{"compound": "amorphous InGaZnO4 of low density (5.53 g/cm³)", "system": "In atom (bonded to 5 O; 3.25 Å from the defect) at interstitial H (charge -1; as H on metal; nearest metals Zn at 1.6 Å, Zn at 1.7 Å, Zn at 2.9 Å, Zn at 3.1 Å and In at 3.3 Å)", "method": "HSE06 on r²SCAN geometries", "remark": "such values missed their lab check, which had only other elements; a learned potential made the glass; usually not the lowest form at this charge", "¹¹⁵In quadrupolar coupling constant C_Q [MHz]": 150}